First-principles data

Formula, Space group, Theory, Formation enthalpy [eV/atom]
NbPd₂, "Immm, orthorhombic", r²SCAN, -0.45
MgP₂, "I4₁22, tetragonal", HSE06, -0.45
CaPdAlGe, R3m, RPA@r²SCAN, -0.59
BaCaSeTe, "P2₁/m, monoclinic", r²SCAN, -2.14